compound; space group; theory; result
Pb2HgS3; C2/m; r²SCAN+rVV10; band centre from the valence band top (filled shells, S 3p) -2.51 eV
orthorhombic RbTl2IrBr6; Pmmn; r²SCAN+rVV10; "band centre from the valence band top (filled shells, Ir 5d) -2.11 eV; electrons per atom (filled shells, Br 4p) 5.4; band centre from the valence band top (filled shells, Br 4p) -2.48 eV"
orthorhombic Rb3PbCl5; Pnma; r²SCAN+rVV10; band centre from the valence band top (filled shells, Cl 3p) -1.10 eV
KAg2YCl6; R3; r²SCAN+rVV10; band centre from the valence band top (filled shells, Cl 3p) -2.89 eV
cubic Ge3As4; P-43m; DFT (r2SCAN); band centre from the valence band top (filled shells, As 4p) -3.05 eV
Cu5PS4Cl2; Amm2; DFT (r2SCAN); band centre from the valence band top (filled shells, Cl 3p) -4.05 eV
monoclinic Cs2Pb2Te2Se; C2/m; r²SCAN+rVV10; "band centre from the valence band top (filled shells, Te 5s) -10.78 eV; electrons per atom (filled shells, Te 5p) 4.6; band centre from the valence band top (filled shells, Te 5p) -2.13 eV; electrons per atom (filled shells, Se 4p) 4.9; band centre from the valence band top (filled shells, Se 4p) -2.12 eV"
rhombohedral Rb2MnZr3S8; R3m; r²SCAN+rVV10; band centre from the valence band top (filled shells, S 3p) -2.86 eV
monoclinic ZnIn2TeS3; P2/m; r²SCAN+rVV10; "band centre from the valence band top (filled shells, Te 5s) -10.39 eV; electrons per atom (filled shells, Te 5p) 4.4; band centre from the valence band top (filled shells, Te 5p) -1.88 eV; electrons per atom (filled shells, S 3p) 4.8; band centre from the valence band top (filled shells, S 3p) -2.88 eV"
orthorhombic Ag2SnGeS4; Ama2; DFT (r2SCAN); "band centre from the valence band top (filled shells, Ge 4s) -10.42 eV; electrons per atom (filled shells, Ge 4p) 2.2; electrons per atom (filled shells, S 3p) 4.7; band centre from the valence band top (filled shells, S 3p) -2.94 eV"
ScGaAl2S6; C2/c; DFT (r2SCAN); band centre from the valence band top (filled shells, S 3p) -2.54 eV
K2UBrCl6; P1; r²SCAN+U; "band centre from the valence band top (filled shells, Br 4p) -0.25 eV; electrons per atom (filled shells, Cl 3p) 5.3; band centre from the valence band top (filled shells, Cl 3p) -2.90 eV"
tetragonal RbLuTe4; P4/nbm; r²SCAN+rVV10; "band centre from the valence band top (filled shells, Te 5s) -11.68 eV; electrons per atom (filled shells, Te 5p) 4.4; band centre from the valence band top (filled shells, Te 5p) -3.23 eV"
rhombohedral Rb3LaCl6; R-3; r²SCAN+rVV10; band centre from the valence band top (filled shells, Cl 3p) -0.56 eV
monoclinic K2NaInBr4; P2/m; r²SCAN+rVV10; band centre from the valence band top (filled shells, Br 4p) -2.34 eV
orthorhombic NaPtUS3; Cmcm; DFT (r2SCAN); band centre from the valence band top (filled shells, S 3p) -3.53 eV